Calculations on interstitial N (2.2 Å into the amorphous HfO2 from the electrode's outer plane; nearest its centre are N at 0.0 Å, Hf at 2.1 Å and Ti at 2.1 Å) in a stack of TiN(001)/amorphous HfO₂/TiN(001) with PBEsol on r²SCAN geometries (remark: atoms' shifts narrowly missed their lab check; one small model of the interface; the stack has a lower, rebuilt form; includes a wider rearrangement of the stack) yield an initial-state Hf 4f binding-energy shift caused by the defect (one atom 2.1 Å from the defect's centre, the lower in value of 2 sorts there) of -0.54 eV, an initial-state Hf 4f binding-energy shift caused by the defect (mean over 2 atoms 2.1 Å from the defect's centre, the higher in value of 2 sorts there) of -0.46 eV, an initial-state Ti 2p binding-energy shift caused by the defect (one atom 2.1 Å from the defect's centre) of 0.13 eV, an initial-state O 1s binding-energy shift caused by the defect (one atom 2.7 Å from the defect's centre) of -0.32 eV, an initial-state O 1s binding-energy shift caused by the defect (one atom 2.8 Å from the defect's centre, the lower in value of 2 sorts there) of -0.62 eV and an initial-state O 1s binding-energy shift caused by the defect (one atom 2.8 Å from the defect's centre, the higher in value of 2 sorts there) of -0.32 eV.